DFT results

1. TiGe (P-6m2), using the SnGe cell parameters: r2SCAN+rVV10 electronic density of states near the Fermi level (within about 0.2 eV) 0.688 states/eV per atom, spin polarization around the Fermi energy 98.14 %, largest atomic spin magnetic moment 0.598 μB
2. TiMo$_{3}$CN$_{3}$ (P3m1): r2SCAN+SOC (remark: doubtful: the average over energy may be far from the value at the Fermi level itself, and can even change the other way) electronic density of states near the Fermi level (within about 0.2 eV) 0.410 states/eV per atom
3. GaAl$_{3}$N$_{3}$As (P3m1): SCAN electronic density of states near the Fermi level (within about 0.2 eV) 0.111 states/eV per atom
4. BaPtInSn2 (Imm2), +0.8% biaxial strain in the (001) plane: DFT-PBEsol electronic density of states near the Fermi level (within about 0.2 eV) 0.409 states/eV per atom, E(ε) − E(0) 0.958 meV per atom, average in-plane stress (tensile positive) 0.712 GPa
5. SnSeTe (C2/m): PBEsol+SOC electronic density of states near the Fermi level (within about 0.2 eV) 0.428 states/eV per atom
6. Mg$_{2}$PtPd (P4/mmm): TM electronic density of states near the Fermi level (within about 0.2 eV) 0.218 states/eV per atom, Fermi-surface average of v$_{F}$ 11.01 10⁵ m/s
7. Ru2Si (P-62m), on the lattice of Pd2Si: optB86b-vdW electronic density of states near the Fermi level (within about 0.2 eV) 1.276 states/eV per atom, largest atomic spin magnetic moment 0.000 μB
8. ZrTa2Ti3 (P4/mmm): rev-vdW-DF2 electronic density of states near the Fermi level (within about 0.2 eV) 1.665 states/eV per atom
9. VSCl (C2/m): DFT (LDA) electronic density of states near the Fermi level (within about 0.2 eV) 0.773 states/eV per atom, largest atomic spin magnetic moment 0.000 μB
10. Pb$_{2}$Si$_{3}$Ge$_{5}$ (R3m), using the Sn$_{2}$Si$_{3}$Ge$_{5}$ cell parameters: DFT-PBEsol electronic density of states near the Fermi level (within about 0.2 eV) 0.158 states/eV per atom
11. VZn2Ga (P4/mmm): DFT-HSE06 electronic density of states near the Fermi level (within about 0.2 eV) 0.242 states/eV per atom, Fermi-surface average of v$_{F}$ 5.798 10⁵ m/s, Voigt–Reuss–Hill shear modulus 83.81 GPa, E$_{VRH}$ 206.4 GPa, C$_{11}$ 235.3 GPa, C$_{12}$ 81.51 GPa
12. ZrMoSi$_{6}$ (P4/mmm): DFT (LDA) electronic density of states near the Fermi level (within about 0.2 eV) 0.668 states/eV per atom, largest atomic spin magnetic moment 0.000 μB
13. RbTaF$_{3}$ (Pm-3m), -2.25% biaxial strain in (001), no Poisson relaxation: DFT-PBEsol electronic density of states near the Fermi level (within about 0.2 eV) 0.995 states/eV per atom, E(ε) − E(0) 9.940 meV per atom, average in-plane stress (tensile positive) -4.934 GPa
14. AgMgBi (C2/m): DFT-PBEsol electronic density of states near the Fermi level (within about 0.2 eV) 0.177 states/eV per atom
15. Re3Si4 (I4/mmm): DFT-r2SCAN electronic density of states near the Fermi level (within about 0.2 eV) 0.362 states/eV per atom
16. Au$_{4}$CuSn$_{3}$ (Pmm2): DFT-r2SCAN electronic density of states near the Fermi level (within about 0.2 eV) 0.335 states/eV per atom
17. Sc2RuIr (Fm-3m), on the lattice of Sc2RuCo: TPSS electronic density of states near the Fermi level (within about 0.2 eV) 0.410 states/eV per atom, Fermi-surface average of v$_{F}$ 7.985 10⁵ m/s
18. CaNiC$_{2}$ (Amm2): DFT-PBEsol electronic density of states near the Fermi level (within about 0.2 eV) 0.176 states/eV per atom, Fermi-surface average of v$_{F}$ 2.062 10⁵ m/s, Voigt–Reuss–Hill shear modulus 79.12 GPa, E$_{VRH}$ 195.0 GPa, Poisson's ratio ν$_{H}$ in the Hill approximation 0.232, polycrystalline P-wave velocity 7.375 km/s
19. MgZnRh$_{2}$N$_{2}$ (P4/mmm): DFT-r2SCAN electronic density of states near the Fermi level (within about 0.2 eV) 0.637 states/eV per atom, Voigt–Reuss–Hill shear modulus 66.41 GPa, E$_{VRH}$ 176.4 GPa, C$_{11}$ 203.4 GPa, C$_{12}$ 94.97 GPa, C$_{13}$ 136.5 GPa
20. W$_{2}$CuNi (P4/mmm): revTPSS electronic density of states near the Fermi level (within about 0.2 eV) 0.915 states/eV per atom, Fermi-surface average of v$_{F}$ 3.674 10⁵ m/s
21. LaScZn$_{2}$ (Fm-3m): TPSS (remark: doubtful: the average over energy may be far from the value at the Fermi level itself, and can even change the other way) electronic density of states near the Fermi level (within about 0.2 eV) 1.168 states/eV per atom
22. PdZr$_{2}$ (I4/mcm): DFT-PBEsol electronic density of states near the Fermi level (within about 0.2 eV) 1.164 states/eV per atom, Voigt–Reuss–Hill shear modulus 18.22 GPa, E$_{VRH}$ 52.32 GPa, C$_{11}$ 175.4 GPa, C$_{12}$ 140.3 GPa, C$_{13}$ 93.60 GPa
23. Nb$_{3}$VSn$_{2}$ (Amm2): DFT-PBEsol electronic density of states near the Fermi level (within about 0.2 eV) 0.565 states/eV per atom, Voigt–Reuss–Hill shear modulus 81.55 GPa, E$_{VRH}$ 209.7 GPa, Poisson's ratio ν$_{H}$ in the Hill approximation 0.286, polycrystalline P-wave velocity 5.575 km/s, transverse wave speed c$_{T}$ in a polycrystalline solid 3.054 km/s
24. Si$_{4}$C$_{3}$Ge (P-43m), -3% biaxial strain parallel to (001): DFT (LDA) (remark: doubtful: the k-mesh, or the interpolation on it, may be too coarse) electronic density of states near the Fermi level (within about 0.2 eV) 0.141 states/eV per atom